DFT results

We ran PET-MAD-S 1.6 (machine-learned potential) on orthorhombic ordered InTe0.75S0.25 (Cmmm, #65) and found that its ΔE_f is -0.43 eV per atom. We ran PBE on trigonal ScGaAl2N4 (P3m1, #156) (remark: doubtful: it includes the strain energy of another functional's geometry) and found that its ΔE_f is -1.09 eV per atom. We ran optB88-vdW on AuAgSn8 (C222) and found that its ΔE_f is -0.03 eV per atom. When monoclinic TaNb2ReS8 (P2/m, #10) is calculated with LDA (remark: doubtful: it includes the strain energy of another functional's geometry), the ΔE_f is -1.02 eV per atom. When monoclinic Ta5NbN3 (Cm, #8) is calculated with MACE-MPA-0 (machine-learned potential), the ΔE_f is -0.90 eV per atom. We ran LDA on ZnSnO3 (R3c) and found that its ΔE_f is -1.87 eV per atom. We ran PBE+U on monoclinic Gd2Ni3GeSi (P21/c, #14) and found that its ΔE_f is -0.60 eV per atom. When cubic IrRu3 (Pm-3m, #221) is calculated with PBE+D3(BJ), the ΔE_f is 0.02 eV per atom. We ran PBEsol on tetragonal Sr2SnRuO6 (I4/m, #87) and found that its ΔE_f is -2.07 eV per atom. We ran SevenNet-0 (machine-learned potential) on tetragonal Sr2HfRuO6 (P4/mmm, #123) and found that its ΔE_f is -2.57 eV per atom. When Sr2TiRuO6 (P4/mmm) is calculated with PBE, the ΔE_f is -2.46 eV per atom. When orthorhombic HfSi2 (hafnium disilicide) (Fddd, #70) is calculated with LDA, the ΔE_f is -0.61 eV per atom. We ran PET-MAD-S 1.6 (machine-learned potential) on trigonal In5AlAs6 (P3m1, #156) and found that its ΔE_f is -0.40 eV per atom. We ran r2SCAN+rVV10 on orthorhombic SrCaTi2O6 (Imm2, #44) (remark: doubtful: it includes the strain energy of another functional's geometry) and found that its ΔE_f is -3.53 eV per atom. When rhombohedral ordered Sc0.8In0.2N (R-3m, #166) is calculated with optB86b-vdW (remark: doubtful: it includes the strain energy of another functional's geometry), the ΔE_f is -1.68 eV per atom. When cubic Ni2AgSn (Fm-3m, #225) is calculated with LAK, the ΔE_f is 0.12 eV per atom. When trigonal Hf2Si4C3Ge3 (P3m1, #156) is calculated with rSCAN (remark: doubtful: it includes the strain energy of another functional's geometry), the ΔE_f is 0.13 eV per atom. We ran PBEsol on monoclinic IrNiSi2 (Pm, #6) and found that its ΔE_f is -0.66 eV per atom. We ran LAK on rhombohedral CoNi4Si10 (R-3m, #166) (remark: doubtful: it includes the strain energy of another functional's geometry) and found that its ΔE_f is -0.20 eV per atom. When tetragonal Ti2GeO2 (I-4m2, #119) is calculated with PBE+D3(BJ), the ΔE_f is -1.60 eV per atom. We ran PBE on Sr2HfPbO6 (P4/m) and found that its ΔE_f is -2.53 eV per atom. We ran MACE-MPA-0 (machine-learned potential) on monoclinic HfTi2SiO8 (C2/m, #12) and found that its ΔE_f is -3.16 eV per atom. When trigonal TaMoSe3Te (P3m1, #156) is calculated with PBEsol (remark: doubtful: it includes the strain energy of another functional's geometry), the ΔE_f is -0.61 eV per atom. We ran PBE on triclinic Si3GeP4SeO (P1, #1) and found that its ΔE_f is -0.43 eV per atom.